Simulation summary

Compound & System & Theory & Shortest Ni–Si bond length, q = 0 [Å] \\
\hline
diamond cubic Si & Ni$_{\mathrm{i}}$ center & HSE06 hybrid DFT & 2.29 \\